tetragonal RhRuSrB₂ (I-4m2) was studied in DFT (r2SCAN), where its field gradient Vzz (Sr) equals -11.0 ×10²¹ V/m², its field gradient's asymmetry (Sr) equals 0.00, its quadrupole coupling size (Sr) equals 81.2 MHz, its highest NQR line (Sr) equals 13.5 MHz, its field gradient Vzz (Ru) equals 12.8 ×10²¹ V/m² and its field gradient's asymmetry (Ru) equals 0.00.

monoclinic VGa₂FeO₆ (C2/c) was studied in r2SCAN+U, where its field gradient Vzz (Fe) equals 17.5 ×10²¹ V/m², its field gradient's asymmetry (Fe) equals 0.10, its field gradient Vzz (Ga) equals -2.74 ×10²¹ V/m², its field gradient's asymmetry (Ga) equals 0.81, its quadrupole coupling size (Ga) equals 11.3 MHz and its highest NQR line (Ga) equals 6.26 MHz.

Within r2SCAN+U, orthorhombic GaNiBO₄ (Cmcm) is found to have a field gradient Vzz (Ni) of -0.75 ×10²¹ V/m², a field gradient's asymmetry (Ni) of 0.71, a quadrupole coupling size (Ni) of 2.93 MHz, a highest NQR line (Ni) of 1.58 MHz, a field gradient Vzz (Ga) of 8.51 ×10²¹ V/m² and a field gradient's asymmetry (Ga) of 0.96.

monoclinic UMnNa₂N₄ (P2/m) was studied in DFT (r2SCAN), where its field gradient Vzz (Mn) equals -7.01 ×10²¹ V/m², its field gradient's asymmetry (Mn) equals 0.36, its quadrupole coupling size (Mn) equals 55.9 MHz and its highest NQR line (Mn) equals 16.4 MHz.

orthorhombic RhSrO₃ (Cmcm) was studied in DFT (r2SCAN), where its field gradient Vzz (Sr) equals 5.40 ×10²¹ V/m², its field gradient's asymmetry (Sr) equals 0.33, its quadrupole coupling size (Sr) equals 39.8 MHz, its highest NQR line (Sr) equals 6.58 MHz, its field gradient Vzz (Rh) equals -5.72 ×10²¹ V/m² and its field gradient's asymmetry (Rh) equals 0.26.

Rb3Y3SnS8 (R-3m) was studied in r2SCAN+rVV10, where its field gradient Vzz (Sn) equals -0.61 ×10²¹ V/m² and its field gradient's asymmetry (Sn) equals 0.00.

Within r2SCAN+rVV10, rhombohedral LaRbPo₂ (R-3m) is found to have a field gradient Vzz (Rb) of -2.17 ×10²¹ V/m², a field gradient's asymmetry (Rb) of 0.00, a quadrupole coupling size (Rb) of 7.01 MHz, a highest NQR line (Rb) of 3.50 MHz, a field gradient Vzz (La) of 1.30 ×10²¹ V/m² and a field gradient's asymmetry (La) of 0.00.

orthorhombic Zr₂SeS₃ (Pmn2₁) was studied in r2SCAN+rVV10, where its field gradient Vzz (Se) equals 0.76 ×10²¹ V/m² and its field gradient's asymmetry (Se) equals 0.45.